Simulation summary

At the r2SCAN+SOC level, a neutral copper vacancy in Zr2CuAs4 [P-4m2, tetragonal] (simulation box of 28 atoms) shows a density of states N(E) averaged over approximately E_F ± 0.4 eV of 0.234 states/eV per atom. According to hybrid DFT (HSE06), Nb2Cr3Al [R-3m, rhombohedral] has a density of states N(E) averaged over approximately E_F ± 0.4 eV of 0.422 states/eV per atom. According to r2SCAN+rVV10, SrCuMnTe3 [P21/m, monoclinic] has a density of states N(E) averaged over approximately E_F ± 0.4 eV of 0.477 states/eV per atom, a spin polarization near E_F of 66.92 % and a largest single-site spin moment (m_max) of 4.327 μ_B. At the DFT (r2SCAN) level, a neutral Sr-on-La antisite in Sr2Ca4La [P3m1] (28-atom cell) shows a density of states N(E) averaged over approximately E_F ± 0.4 eV of 1.325 states/eV per atom. At the DFT (r2SCAN) level, a tungsten atom occupying an iron lattice site in D019 Fe3Sn (1 of 18 replaced) shows a density of states N(E) averaged over approximately E_F ± 0.4 eV of 0.534 states/eV per atom, a spin polarization near E_F of -29.30 %, a total spin moment per cell of 44.23 μ_B and a largest single-site spin moment (m_max) of 2.762 μ_B. According to hybrid DFT (HSE06), CaNb23Au8 [I-4m2, tetragonal] has a density of states N(E) averaged over approximately E_F ± 0.4 eV of 0.893 states/eV per atom. According to BEEF-vdW, a sulfur atom occupying a phosphorus lattice site in Mo3P (trimolybdenum phosphide) [C2, monoclinic] (1 of 8 replaced) has a density of states N(E) averaged over approximately E_F ± 0.4 eV of 0.721 states/eV per atom. At the BEEF-vdW level, InAl5N4P2 [Cm, monoclinic] shows a density of states N(E) averaged over approximately E_F ± 0.4 eV of 0.043 states/eV per atom. At the GAM level, SmCoGe [Pnma, orthorhombic] (remark: doubtful) shows a density of states N(E) averaged over approximately E_F ± 0.4 eV of 3.032 states/eV per atom, a spin polarization near E_F of 79.40 % and a largest single-site spin moment (m_max) of 5.693 μ_B. According to hybrid DFT (HSE06), a mercury atom occupying an aluminum lattice site (next to 6 Al and 6 Co) in Co2Al5 [P63/mmc, hexagonal] (1 of 20 replaced) has a density of states N(E) averaged over approximately E_F ± 0.4 eV of 0.234 states/eV per atom. According to HSEsol, a neutral Pt vacancy (site 3 of 3) in Pt5Ag3 [Cmmm] (32-atom cell) has a density of states N(E) averaged over approximately E_F ± 0.4 eV of 0.561 states/eV per atom. At the r2SCAN+SOC level, a neutral N vacancy in Ti2SnN [P63/mmc] (32-atom cell) shows a density of states N(E) averaged over approximately E_F ± 0.4 eV of 0.650 states/eV per atom. According to LAK, TaSi2 (tantalum disilicide) [P3112, trigonal] has a density of states N(E) averaged over approximately E_F ± 0.4 eV of 0.276 states/eV per atom. According to DFT (r2SCAN), a lead atom occupying an antimony lattice site in PdSbF6 [Fm-3m, cubic] (1 of 4 replaced) has a density of states N(E) averaged over approximately E_F ± 0.4 eV of 0.250 states/eV per atom. At the PBEsol+D3(BJ) level, BaCaMg4Bi4 [Cmmm, orthorhombic] shows a density of states N(E) averaged over approximately E_F ± 0.4 eV of 0.114 states/eV per atom. According to hybrid DFT (HSE06), Mn substituting for Ti (14-fold site) in Ti6CoGa2 [P-62m] (8.33% Mn) has a density of states N(E) averaged over approximately E_F ± 0.4 eV of 0.572 states/eV per atom, a spin polarization near E_F of 14.83 % and a largest single-site spin moment (m_max) of 4.092 μ_B. At the DFT (r2SCAN) level, a bismuth atom occupying a tin lattice site (site 3 of 3) in Sn5Se7 [C2/m, monoclinic] (20% Bi doping) shows a density of states N(E) averaged over approximately E_F ± 0.4 eV of 0.294 states/eV per atom. At the HSEsol level, a fluorine atom occupying a carbon lattice site in tetragonal yttrium dicarbide (1 of 16 replaced) shows a density of states N(E) averaged over approximately E_F ± 0.4 eV of 0.188 states/eV per atom. At the DFT (r2SCAN) level, a neutral H interstitial in Ni6In2N [P4/mmm] (36-atom cell) shows a density of states N(E) averaged over approximately E_F ± 0.4 eV of 0.669 states/eV per atom. According to WC, RuMn3S6 [R-3, rhombohedral] (remark: not the ground state; doubtful: the result may owe much to the strain of another method's geometry) has a density of states N(E) averaged over approximately E_F ± 0.4 eV of 0.660 states/eV per atom, a spin polarization near E_F of 20.20 % and a largest single-site spin moment (m_max) of 3.628 μ_B. According to BEEF-vdW, Be substituting for Ir in IrO2 [P42/mnm] (1 in 8) has a density of states N(E) averaged over approximately E_F ± 0.4 eV of 0.482 states/eV per atom. At the DFT (r2SCAN) level, a lanthanum atom occupying a calcium lattice site in Ca2CuO3 (dicalcium cuprate) [Immm, orthorhombic] (1 of 10 replaced) shows a density of states N(E) averaged over approximately E_F ± 0.4 eV of 0.173 states/eV per atom. According to BEEF-vdW, Hf3Si [Pm-3n, cubic] has a density of states N(E) averaged over approximately E_F ± 0.4 eV of 1.087 states/eV per atom. According to TM, a neutral native tantalum interstitial in Ta3B2As [P63/mmc, hexagonal] (simulation box of 36 atoms) has a density of states N(E) averaged over approximately E_F ± 0.4 eV of 0.280 states/eV per atom. According to LDA (VWN), C54-titanium disilicide has a density of states N(E) averaged over approximately E_F ± 0.4 eV of 0.369 states/eV per atom. According to DFT-PBEsol, a cadmium atom occupying a silver lattice site (site 3 of 3) in AgCu [R-3m, rhombohedral] (20% Cd doping) has a density of states N(E) averaged over approximately E_F ± 0.4 eV of 0.288 states/eV per atom. At the DFT (r2SCAN) level, a neutral manganese vacancy (10-fold site) in LaMn12 [I4/mmm, tetragonal] (simulation box of 26 atoms) (remark: doubtful) shows a density of states N(E) averaged over approximately E_F ± 0.4 eV of 0.872 states/eV per atom, a spin polarization near E_F of -7.97 %, a total spin moment per cell of 7.938 μ_B and a largest single-site spin moment (m_max) of 2.910 μ_B. According to HSE12s, a neutral hafnium vacancy in HfFe4Pt [F-43m, cubic] (simulation box of 24 atoms) has a density of states N(E) averaged over approximately E_F ± 0.4 eV of 0.481 states/eV per atom, a spin polarization near E_F of -25.11 % and a largest single-site spin moment (m_max) of 3.285 μ_B. According to DFT (LDA), a manganese atom occupying a copper lattice site in IrRhCuSi [F-43m, cubic] (1 of 8 replaced) has a density of states N(E) averaged over approximately E_F ± 0.4 eV of 0.411 states/eV per atom, a spin polarization near E_F of 8.40 %, a total spin moment per cell of 4.263 μ_B and a largest single-site spin moment (m_max) of 3.334 μ_B. According to DFT (r2SCAN), Se substituting for As in InAl3N3As [Pm] (1 in 4) has a density of states N(E) averaged over approximately E_F ± 0.4 eV of 0.099 states/eV per atom. At the r2SCAN+rVV10 level, Zr3Ge [I-4, tetragonal] shows a density of states N(E) averaged over approximately E_F ± 0.4 eV of 0.915 states/eV per atom. According to MS-B86bl, a hafnium atom occupying a zirconium lattice site in C15 ZrCo2 (1 of 8 replaced) has a density of states N(E) averaged over approximately E_F ± 0.4 eV of 1.218 states/eV per atom.